- low-density a-InGaZnO4 (ρ = 5.53 g/cm³), O atom (bonded to 1 In and 2 Ga; 2.92 Å from the defect) at interstitial H (charge -1; as H on metal; nearest metals In at 1.8 Å, In at 2.3 Å, Ga at 3.2 Å, Zn at 3.5 Å and Ga at 3.5 Å): LAK on r2SCAN geometries (remark: such values missed their lab check; a learned potential made the glass; usually not the lowest form at this charge) ¹⁷O QCC (C_Q) 5.32 MHz
- amorphous In-Ga-Zn oxide (In:Ga:Zn = 10:1:1), O atom (bonded to 3 In and 1 Ga at 1.84 to 2.32 Å) (the higher in coupling of 2 such), defect-free, quenched sample 1: r2SCAN with semicore states (remark: such values missed their lab check; a learned potential made the glass) ¹⁷O QCC (C_Q) -1.85 MHz
- amorphous indium-zinc oxide (1:2 In:Zn), O atom (bonded to 1 In and 3 Zn; 3.47 Å from the defect) at an O vacancy holding one H (charge -1; as H on metal; the missing O was bonded to 4 In; nearest metals In at 1.9 Å, In at 2.2 Å, In at 2.3 Å, In at 2.7 Å and Zn at 2.9 Å): LAK on r2SCAN geometries (remark: such values missed their lab check; a learned potential made the glass; it may ionize in a larger cell; metals trap two of the electrons, and in HSE06 such forms are almost never as stable as charge +1) ¹⁷O QCC (C_Q) 2.89 MHz
- amorphous In-Ga-Zn-O (In:Ga:Zn = 5:1:6), O atom (bonded to 4 Zn; 3.49 Å from the defect) at an O vacancy (charge 0; the missing O was bonded to 2 In and 2 Zn; nearest metals Zn at 2.1 Å, In at 2.3 Å, Zn at 2.3 Å, In at 2.5 Å and Zn at 2.9 Å): HSE06 on r2SCAN geometries (remark: such values missed their lab check; a learned potential made the glass; it may ionize in a larger cell) ¹⁷O QCC (C_Q) -3.51 MHz
- amorphous Ga-Zn oxide (Ga:Zn = 1:1), O atom (bonded to 1 Ga and 3 Zn; 3.82 Å from the defect) at an O vacancy holding one H (charge -1; as H on metal; the missing O was bonded to 2 Ga and 2 Zn; nearest metals Ga at 1.5 Å, Ga at 1.6 Å, Zn at 1.9 Å, Zn at 2.4 Å and Zn at 2.9 Å): r²SCAN (remark: such values missed their lab check; a learned potential made the glass; metals trap two of the electrons, and in HSE06 such forms are almost never as stable as charge +1) ¹⁷O QCC (C_Q) -3.74 MHz, electric field gradient asymmetry parameter 0.45
- amorphous In-Ga-Zn-O (In:Ga:Zn = 1:3:2), O atom (bonded to 1 In, 1 Ga and 1 Zn; 3.84 Å from the defect) at interstitial H (charge -1; as H on metal; nearest metals In at 1.8 Å, Zn at 2.2 Å, Zn at 2.9 Å, Zn at 2.9 Å and Ga at 3.1 Å): LAK on r2SCAN geometries (remark: such values missed their lab check; a learned potential made the glass; usually not the lowest form at this charge; includes a lasting rearrangement of the glass) ¹⁷O QCC (C_Q) 3.95 MHz
- amorphous indium-zinc oxide (2:1 In:Zn), O atom (bonded to 3 In and 1 Zn at 2.03 to 2.16 Å), defect-free, melt-quenched sample 1: LAK on r2SCAN geometries (remark: such values missed their lab check; a learned potential made the glass; the sign means little, as η is near 1) ¹⁷O QCC (C_Q) -2.81 MHz
- amorphous In-Ga-Zn-O (In:Ga:Zn = 1:1:2), O atom (bonded to 2 Ga and 1 Zn; 3.62 Å from the defect) at interstitial H (charge -1; as a hydroxyl; nearest metals Ga at 2.5 Å, Zn at 2.8 Å, In at 2.9 Å, Ga at 3.0 Å and Zn at 3.3 Å): LAK on r2SCAN geometries (remark: such values missed their lab check; a learned potential made the glass; metals trap two of the electrons, and in HSE06 such forms are almost never as stable as charge +1; includes a lasting rearrangement of the glass) ¹⁷O QCC (C_Q) 3.72 MHz
- amorphous In-Ga-Zn-O (In:Ga:Zn = 2:1:3), O atom (bonded to 1 In, 1 Ga and 2 Zn at 1.87 to 2.15 Å), defect-free, melt-quenched sample 2: r²SCAN (remark: such values missed their lab check; a learned potential made the glass) ¹⁷O QCC (C_Q) 2.19 MHz, electric field gradient asymmetry parameter 0.55
- amorphous indium-zinc oxide (1:3 In:Zn), O atom (bonded to 1 In and 3 Zn; 2.87 Å from the defect) at an O vacancy (charge 0; the missing O was bonded to 1 In and 3 Zn; nearest metals In at 1.7 Å, Zn at 1.8 Å, Zn at 1.9 Å, Zn at 2.3 Å and Zn at 3.4 Å): r²SCAN (remark: such values missed their lab check; a learned potential made the glass) ¹⁷O QCC (C_Q) -2.25 MHz, electric field gradient asymmetry parameter 0.71
- amorphous In-Ga-Zn oxide (In:Ga:Zn = 2:2:1), O atom (bonded to 2 In and 2 Ga at 1.88 to 2.36 Å), defect-free, quenched sample 6: LAK on r2SCAN geometries (remark: such values missed their lab check; a learned potential made the glass) ¹⁷O QCC (C_Q) -3.81 MHz
- In2O3 (amorphous), O atom (bonded to 3 In; 3.08 Å from the defect) (the lower in coupling of 2 such) at an O vacancy holding one H (charge -1; as H on metal; the missing O was bonded to 3 In; nearest metals In at 2.1 Å, In at 2.4 Å, In at 2.5 Å, In at 3.2 Å and In at 3.6 Å): r²SCAN (remark: such values missed their lab check; a learned potential made the glass; it may ionize in a larger cell; metals trap two of the electrons, and in HSE06 such forms are almost never as stable as charge +1; includes a lasting rearrangement of the glass) ¹⁷O QCC (C_Q) 3.53 MHz, electric field gradient asymmetry parameter 0.22
- amorphous In-Ga-Zn oxide (In:Ga:Zn = 3:1:1), O atom (bonded to 4 In; 2.87 Å from the defect) at an O vacancy holding two H (charge +2; as one H on metal and a hydroxyl; the missing O was bonded to 3 In and 1 Ga; nearest metals Ga at 1.7 Å, In at 2.3 Å, In at 2.6 Å, In at 2.9 Å and In at 3.3 Å): HSE06 on r2SCAN geometries (remark: such values missed their lab check; a learned potential made the glass) ¹⁷O QCC (C_Q) 3.56 MHz
- amorphous indium-gallium oxide (1:1 In:Ga), O atom (bonded to 3 In and 1 Ga; 3.00 Å from the defect) at an O vacancy (charge 0; the missing O was bonded to 1 In and 2 Ga; nearest metals Ga at 1.6 Å, In at 1.6 Å, Ga at 2.7 Å, Ga at 3.0 Å and In at 3.2 Å): r²SCAN (remark: such values missed their lab check; a learned potential made the glass) ¹⁷O QCC (C_Q) -2.57 MHz, electric field gradient asymmetry parameter 0.43
- amorphous In-Ga-Zn-O (In:Ga:Zn = 2:1:1), O atom (neighbours Ga at 1.94 Å (which has 5 O), Zn at 2.04 Å (4 O), Zn at 2.13 Å (4 O), In at 2.16 Å (4 O); 2.65 Å from the defect) at an O vacancy (charge 0; the missing O was bonded to 3 In and 1 Zn; nearest metals In at 1.8 Å, In at 2.0 Å, Zn at 2.1 Å, In at 2.6 Å and Ga at 3.3 Å): LAK on r2SCAN geometries (remark: such values missed their lab check; a learned potential made the glass) ¹⁷O QCC (C_Q) 2.24 MHz, electric field gradient asymmetry parameter 0.48
- amorphous gallium-zinc oxide (5:1 Ga:Zn), O atom (bonded to 3 Ga and 1 Zn; 2.80 Å from the defect) at an O vacancy (charge +2; the missing O was bonded to 1 Ga and 2 Zn; nearest metals Ga at 2.3 Å, Zn at 2.9 Å, Ga at 2.9 Å, Zn at 2.9 Å and Ga at 3.3 Å): r²SCAN (remark: such values missed their lab check; a learned potential made the glass) ¹⁷O QCC (C_Q) 3.50 MHz, electric field gradient asymmetry parameter 0.59
- Ga2O3 (amorphous), O atom (bonded to 3 Ga; 3.71 Å from the defect) at an O vacancy (charge 0; the missing O was bonded to 3 Ga; nearest metals Ga at 1.3 Å, Ga at 1.7 Å, Ga at 3.0 Å, Ga at 3.2 Å and Ga at 3.3 Å): LAK on r2SCAN geometries (remark: such values missed their lab check; a learned potential made the glass; includes a lasting rearrangement of the glass) ¹⁷O QCC (C_Q) 5.53 MHz
- amorphous Ga-Zn oxide (Ga:Zn = 1:5), O atom (bonded to 1 Ga and 3 Zn; 3.60 Å from the defect) at interstitial H (charge -1; as a hydroxyl; nearest metals Zn at 2.5 Å, Zn at 2.5 Å, Zn at 2.6 Å, Zn at 2.6 Å and Zn at 3.1 Å): HSE06 on r2SCAN geometries (remark: such values missed their lab check; a learned potential made the glass; metals trap two of the electrons, and in HSE06 such forms are almost never as stable as charge +1; includes a lasting rearrangement of the glass) ¹⁷O QCC (C_Q) -2.86 MHz
- amorphous In-Ga-Zn-O (In:Ga:Zn = 1:4:1), O atom (bonded to 2 Ga and 1 Zn at 1.82 to 1.94 Å), defect-free, melt-quenched sample 1: r2SCAN with semicore states (remark: such values missed their lab check; a learned potential made the glass) ¹⁷O QCC (C_Q) 5.70 MHz
- amorphous In-Ga-Zn oxide (In:Ga:Zn = 3:1:2), O atom (bonded to 3 In and 1 Zn; 2.50 Å from the defect) at interstitial H (charge +1; as a hydroxyl; nearest metals Zn at 2.5 Å, In at 2.5 Å, Zn at 2.7 Å, In at 2.8 Å and Ga at 3.5 Å): r²SCAN (remark: such values missed their lab check; a learned potential made the glass; includes a lasting rearrangement of the glass) ¹⁷O QCC (C_Q) 1.96 MHz, electric field gradient asymmetry parameter 0.75
- amorphous In-Ga-Zn oxide (In:Ga:Zn = 1:1:4), O atom (bonded to 1 Ga and 3 Zn; 3.34 Å from the defect) at interstitial H (charge -1; as a hydroxyl; nearest metals Ga at 2.4 Å, Zn at 2.5 Å, Zn at 2.6 Å, Ga at 2.8 Å and Ga at 3.0 Å): r²SCAN (remark: such values missed their lab check; a learned potential made the glass; it may ionize in a larger cell; metals trap two of the electrons, and in HSE06 such forms are almost never as stable as charge +1) ¹⁷O QCC (C_Q) -3.98 MHz, electric field gradient asymmetry parameter 0.58
- amorphous In-Ga-Zn-O (In:Ga:Zn = 1:3:6), O atom (bonded to 1 In, 1 Ga and 1 Zn; 1.74 Å from the defect) at interstitial H (charge +1; as a hydroxyl; nearest metals Ga at 2.3 Å, Zn at 2.5 Å, In at 2.6 Å, In at 2.9 Å and Ga at 2.9 Å): r²SCAN (remark: such values missed their lab check; a learned potential made the glass; the sign means little, as η is near 1) ¹⁷O QCC (C_Q) 4.43 MHz, electric field gradient asymmetry parameter 0.92
- amorphous In-Ga-Zn oxide (In:Ga:Zn = 4:2:3), O atom (bonded to 1 In, 1 Ga and 1 Zn; 1.77 Å from the defect) at interstitial H (charge +1; as a hydroxyl; nearest metals Ga at 2.3 Å, Zn at 2.4 Å, Ga at 2.8 Å, In at 3.1 Å and Zn at 3.2 Å): LAK on r2SCAN geometries (remark: such values missed their lab check; a learned potential made the glass; the sign means little, as η is near 1) ¹⁷O QCC (C_Q) -3.55 MHz
- amorphous In-Ga-Zn oxide (In:Ga:Zn = 5:1:3), O atom (bonded to 2 In and 2 Zn; 3.20 Å from the defect) at an O vacancy holding two H (charge 0; as two H on metals; the missing O was bonded to 3 In and 1 Zn; nearest metals In at 2.0 Å, In at 2.5 Å, Zn at 2.5 Å, In at 2.7 Å and In at 2.8 Å): r²SCAN (remark: such values missed their lab check; a learned potential made the glass; includes a lasting rearrangement of the glass) ¹⁷O QCC (C_Q) 2.44 MHz, electric field gradient asymmetry parameter 0.33